DFT results

compound & space group & functional & result \\
\hline
Ba2NiTiO6 & R-3m & r2SCAN & formation enthalpy -2.63 eV atom⁻¹ \\
Ag(BF4)F & P4/n, tetragonal & r2SCAN & spin polarisation of the current along its most favourable direction 0.0 %; maximal altermagnetic spin-splitting energy 0.00 eV; average altermagnetic spin splitting 0.000 eV \\